First-principles data

the reaction cyclo[C(CHCH3)CHCHCHCHCH]* → cyclo[C(CHCH2)CHCHCHCHCH]* + H* on Ru(0001) / harmonic transition-state theory on rev-vdW-DF2 (remark: this method missed its lab check on barriers) / log10 of the forward rate constant in s⁻¹ (200 °C): 7.8 / log10 of the forward rate constant in s⁻¹ (300 °C): 8.7 / log10 of the forward rate constant in s⁻¹ (400 °C): 9.4 / log10 of the backward rate constant in s⁻¹ (300 °C, per site at unit coverages): 4.6